amorphous InGaZnO4, O atom (bonded to 1 In and 3 Zn; 2.65 Å from the defect) at interstitial H (charge -1; as a hydroxyl; nearest metals Zn at 2.4 Å, Ga at 2.4 Å, Zn at 2.5 Å, In at 2.7 Å and In at 2.8 Å) | r²SCAN (remark: such values missed their lab check; a learned potential made the glass; metals trap two of the electrons, and in HSE06 such forms are almost never as stable as charge +1) | quadrupole coupling C_Q of ¹⁷O 2.01 MHz | field-gradient asymmetry η 0.71